DFT results

rhombohedral As₂Te₃, +0.8% biaxial strain parallel to (0001); HSE06+D3(BJ); calculated band gap: 0.24 eV; vs observed: unstrained As2Te3 (monoclinic, C2/m): band gap 1.0 eV (0 K)
AlBP₂ [P3m1, No. 156], +0.5% [1-100] uniaxial strain; HSE06 hybrid DFT; calculated band gap: 1.18 eV
PbTlTeBr [R3m, No. 160], in the unit cell of TlPbTeCl; vdW-DF-cx; calculated band gap: 0.70 eV
Cu2Te2S [C2/m]; optB86b-vdW; calculated band gap: 0.00 eV